crystal & space group & case & functional & remark & result \\
\hline
HfCu₂S₂Se & P1̄, No. 2 & Se-site As (As_Se), 1 out of 4 & DFT (PBEsol) & - & substitution energy 1.11 eV \\
AlIn₆Sb₇ & P1, No. 1 & neutral In vacancy (V_In) (site 4 of 6), 28-atom host supercell & HSE06 hybrid DFT & - & calculated widest gap in the density of states around EF 0.377 eV; calculated ε(lowest unoccupied) − ε(highest occupied) 0.000 eV \\
strontium tetrafluoroberyllate & P2₁/c, No. 14 & Be-site Al (Al_Be), 1 out of 8 & r2SCAN+D3(BJ)-ATM & doubtful: it includes the strain energy of another functional's geometry & substitution energy 2.74 eV \\
InAu₂Sr & P6₃/mmc, No. 194 & - & DFT-LDA & - & DOS near EF (about ±0.4 eV) 0.453 states/eV per atom \\
ordered ZnS₀.₅Te₀.₅ & P3m1, No. 156 & Zn-site Al (Al_Zn) (site 1 of 8), 1 out of 24 & r2SCAN meta-GGA & - & lattice parameter a 4.083 Å; unit cell dimension c 26.77 Å; average nearest-neighbor distance at the 4-coordinate dopant site 2.609 Å; ΔV/V (per-atom volumes) 0.820 % \\
Al₂GaNi₄Y & R3̄m, No. 166 & (112̄0)-oriented surface, 10.0 Å thick & DFT (PBEsol) & - & DOS near EF (about ±0.2 eV) 0.585 states/eV per atom \\
CrCu₂Se₄ & I4̄2m, No. 121 & - & HLE17 & doubtful: the gap is so narrow that the bands may be crossed or inverted & calculated lowest direct band-gap energy E_dir 0.455 eV \\
Al₃Cu₃Ag & R3m, No. 160 & (112̄0)-oriented surface, 6.9 Å thick & PET-MAD-S 1.6 (machine-learned potential) & - & surface formation energy 1.24 J/m2 \\
InGa3Se4 & Pmm2 & Sb substituting for Se (site 2 of 4), 1 in 16 & r2SCAN+rVV10 & doubtful: it includes the strain energy of another functional's geometry & substitution energy 2.25 eV \\
vacancy-ordered double perovskite Rb2ZrCl6 & Fm-3m & (111) surface, 5.8 Å film & DFT-LDA & - & calculated band gap Eg 3.58 eV \\
VSiTe & P4/nmm, No. 129 & 2D slab, 1 monolayer & DFT-LDA & - & vacuum work function 4.74 eV \\
Co₈Si & I4/mmm, No. 139 & (110)-oriented surface, 5.2 Å thick & r2SCAN meta-GGA & - & mean distance to the closest neighbouring atom 2.433 Å; vertical distance between the film's topmost and bottommost nuclei 3.430 Å; minimum distance between any two atoms 2.423 Å \\